Simulation summary

Crystal	Case	Method	Remark	G(top) − G(bottom) at 25 °C for the two points that set the ωB97M-V barrier [kJ mol⁻¹]
attack of aqueous H3PO4 that severs the Zn–O bond of Zn(OH)(H2O)2–OIn(OH)2(H2O) (a molecular model of indium, gallium, zinc or tin oxides such as IGZO or ITO)	plus 3 explicit H2O, etchant conc. 1 M, route beginning with attachment of the incoming group to the metal	B3LYP-D4/C-PCM	this method missed its lab check; a lower path may exist; the metal has fewer neighbors than in many solids, so may react far more easily than its film; the metal may hold too few waters; ωB97M-V's barriers on metals are below measured ones; forms with a further bridge, which can be much lower, were left out	41.5
Ge–Si bond cleavage in GeH2(SiH3)-SiH3 (a cluster model of SiGe) by HF2⁻ in aqueous solution	adduct-free direct pathway, 1 M etchant, 2 added explicit waters	B3LYP-D4/C-PCM	this method missed its lab check; ωB97M-V's barriers for Ge and SiGe are far above those from measured etch rates	167.1
Si–N bond cleavage by F⁻ in the silicon nitride cluster model Si(NH2)3-NH2 in aqueous solution	with 6 extra explicit water molecules and 1 M etchant, via an associative route	B3LYP-D4/C-PCM	this method missed its lab check; ωB97M-V's Si-N barriers are far below those from measured etch rates	49.7
Zr–O bond cleavage in Zr(OH)3-OZr(OH)3 (a cluster model of ZrO2) by HF2⁻ in aqueous solution	1 M etchant, no further explicit water, pathway beginning with the metal binding the incoming group	B3LYP-D4/C-PCM	this method missed its lab check; the metal has fewer neighbors than in many solids, so may react far more easily than its film; the metal may hold too few waters; with so few waters the barrier may be far off; ωB97M-V's barriers on metals are below measured ones; forms with a further bridge, which can be much lower, were left out	70.6